When ScHgCsF6 (space group No. 149) (on the lattice of CsHgGaF6) is calculated with OFR2, the calculated smallest direct gap is 3.523 eV. When Ga4In3Sb6As (space group No. 8) is calculated with hybrid DFT (HSE06), the calculated smallest direct gap is 0.237 eV.